Crystal & Space group & System & Functional & Remark & Result \\
\hline
4H-SiC(0001):H (1 H per top Si) & - & etch step (*C)3Si• + CH2F2(g) → (*C)3SiF + CH2F(g) (the dangling bond taking F from CH2F2), cell area 0.98 nm² & RPBE//r²SCAN+rVV10 & not checked against measurements; on the hexagonally stacked one of this polytype's two terraces & reactant adsorption energy (negative if bound) 0.05 eV; ΔE_rxn with reactants and products at infinite separation -1.14 eV; ΔE (separated reactants → adsorbed products) -1.12 eV; E_des of the gaseous product -0.03 eV \\
dinickel silicide & Pnma & Co2Si prototype, b < a < c setting, pure shear stress on (010) along [001], other strains free to relax & r2SCAN & - & Ni–Ni distance for the most elongated Ni–Ni neighbor pair under 17.5% shear strain 3.234 Å; Ni–Ni distance for the most elongated Ni–Ni neighbor pair under 21% shear strain 3.374 Å; Ni–Ni distance for the most elongated Ni–Ni neighbor pair under 24.5% shear strain 3.497 Å \\